DFT (PBE) gives Mg2SiCO6 (R32) a density of 2.940 g/cm^3, an avg. NN distance r_NN of 1.567 Å, a unit cell dimension a of 4.887 Å, a c lattice constant of 15.13 Å and an avg. NN distance at the Mg site (6 neighbors) of 2.144 Å.
rev-vdW-DF2 gives CdO2Sn (P4/nmm) a density of 5.424 g/cm^3, an avg. NN distance r_NN of 2.255 Å, a unit cell dimension a of 4.140 Å, a c lattice constant of 9.399 Å and an avg. NN distance at the Cd site (4 neighbors) of 2.201 Å.
DFT (PBEsol) gives CrN2V (Pmm2) a density of 6.748 g/cm^3, an avg. NN distance r_NN of 2.015 Å, a unit cell dimension a of 2.592 Å, a b-axis length of 2.677 Å, a c lattice constant of 4.645 Å and an avg. NN distance at the V site (6 neighbors) of 2.022 Å.
DFT (PBE) gives ordered Sn0.125Si0.375Ge0.5 (Cm) (Cm-ordered, unlike-pair fraction 38%) a density of 4.300 g/cm^3, an avg. NN distance r_NN of 2.451 Å, a unit cell dimension a of 26.69 Å, a b-axis length of 4.065 Å, a c lattice constant of 7.056 Å and a β angle of the conventional unit cell of 95.23 deg.
DFT (PBEsol) predicts that Cd3Ge (Fm-3m) has a density of 8.204 g/cm^3, an avg. NN distance r_NN of 2.998 Å, a unit cell dimension a of 6.923 Å and an avg. NN distance at the Cd site (8 neighbors) of 2.998 Å.
DFT (PBE) gives F6Na2V (C2/m) a density of 2.701 g/cm^3, an avg. NN distance r_NN of 1.948 Å, a unit cell dimension a of 10.85 Å, a b-axis length of 5.295 Å, a c lattice constant of 4.801 Å and a β angle of the conventional unit cell of 109.9 deg.
DFT (PBE) gives O6Pb2SbTa (Fm-3m) a density of 8.833 g/cm^3, an avg. NN distance r_NN of 2.223 Å, a unit cell dimension a of 8.488 Å and an avg. NN distance at the Sb site (6 neighbors) of 2.248 Å.
DFT (PBEsol) predicts that Na2MnF6 (Fm-3m) has a density of 3.179 g/cm^3, an avg. NN distance r_NN of 2.010 Å, a unit cell dimension a of 7.658 Å and an avg. NN distance at the Na site (12 neighbors) of 2.709 Å.
DFT (PBEsol) predicts that CuPt-ordered Ga2PAs (R3m) has a density of 4.772 g/cm^3, an avg. NN distance r_NN of 2.379 Å, a unit cell dimension a of 3.922 Å, a c lattice constant of 19.22 Å and an avg. NN distance at the Ga site (4 neighbors) of 2.403 Å.
DFT (PBEsol) gives C2MoSi (P-4m2) a density of 5.300 g/cm^3, an avg. NN distance r_NN of 1.934 Å, a unit cell dimension a of 3.117 Å, a c lattice constant of 4.774 Å and an avg. NN distance at the Mo site (4 neighbors) of 2.026 Å.
DFT (PBE) predicts that YFeNi4Se8 (F-43m) has a density of 5.785 g/cm^3, an avg. NN distance r_NN of 2.470 Å, a unit cell dimension a of 10.51 Å and an avg. NN distance at the Se site (4 neighbors) of 2.498 Å.
DFT (PBEsol) gives AlB2-type CaSi2 (P6/mmm) a density of 2.688 g/cm^3, an avg. NN distance r_NN of 2.605 Å, a unit cell dimension a of 4.052 Å, a c lattice constant of 4.182 Å and an avg. NN distance at the Ca site (12 neighbors) of 3.138 Å. Experimentally, CaSi2 (C12, R-3m) has a density of 2.5 g/cm³.
rev-vdW-DF2 gives Nb4S3Se3Te2 (P3m1) a density of 5.999 g/cm^3, an avg. NN distance r_NN of 2.585 Å, a unit cell dimension a of 3.453 Å, a c lattice constant of 25.74 Å and an avg. NN distance at the Nb site (6 neighbors) of 2.611 Å.
DFT (PBEsol) gives N5Sc4Y (R-3m) a density of 4.785 g/cm^3, an avg. NN distance r_NN of 2.264 Å, a unit cell dimension a of 3.216 Å, a c lattice constant of 39.38 Å and an avg. NN distance at the Y site (6 neighbors) of 2.355 Å.
DFT (PBE) gives GaAl2H9 (P-3m1) a density of 1.791 g/cm^3, an avg. NN distance r_NN of 1.723 Å, a unit cell dimension a of 4.878 Å, a c lattice constant of 5.974 Å and an avg. NN distance at the H site (2 neighbors) of 1.725 Å.
DFT (PBEsol) gives LiAlZr2Se6 (Pmm2) (at 2 GPa) a density of 4.502 g/cm^3, an avg. NN distance r_NN of 2.442 Å and an avg. NN distance at the Al site (4 neighbors) of 2.398 Å.